Computed values

With DFT (PBEsol), we obtain for Cs3TlF4 (R3m) (remark: without LO-TO splitting) a highest-frequency Γ mode without LO–TO splitting of 206 cm-1. With DFT (PBEsol), we obtain for TaWMo2As4 (Pmm2) (remark: without LO-TO splitting) a highest-frequency Γ mode without LO–TO splitting of 288 cm-1. Calculations on ordered FrRb0.5K1.5H3 (Cm) with r2SCAN meta-GGA (remark: without LO-TO splitting) yield a highest-frequency Γ mode without LO–TO splitting of 760 cm-1. With PET-OMat-S (machine-learned potential), we obtain for EuMnSbF (Pmmn) (at 3 GPa) (remark: without LO-TO splitting) a highest-frequency Γ mode without LO–TO splitting of 282 cm-1. Calculations on C2F6O3 (P-1) (pressurized to 6 GPa) with r2SCAN+D3(BJ) (remark: without LO-TO splitting) yield a highest-frequency Γ mode without LO–TO splitting of 1306 cm-1. Calculations on ordered K0.5Na0.5Se3At (R3) with r2SCAN meta-GGA (remark: without LO-TO splitting) yield a highest-frequency Γ mode without LO–TO splitting of 264 cm-1. Calculations on BaPtZn (P63/mmc) (uniaxial strain ∥ [11-20]: +2%, transverse dimensions constant) with PET-OMat-S (machine-learned potential) (remark: without LO-TO splitting) yield a highest-frequency Γ mode without LO–TO splitting of 155 cm-1. With PET-OMAD-S+D3(BJ) (machine-learned potential), we obtain for ordered GaTe0.25Se0.25S0.5 (Cm) (under biaxial strain of +2% in the (100) plane, other dimensions fixed) (remark: without LO-TO splitting) a highest-frequency Γ mode without LO–TO splitting of 327 cm-1.